DFT results

| Crystal | Symmetry | System | Method | Result |
|---|---|---|---|---|
| Y2SSe2 | P-6m2, #187 | (11-20) surface, 8.8 Å thick | HSE06@PBE | computed bandgap 1.84 eV |
| SiGe5N8 | Pm | neutral Ge vacancy (site 4 of 5), 42-atom cell | optB86b-vdW | total spin magnetic moment of the cell 4 μB; largest local magnetic moment (spin contribution) 0.665 μB |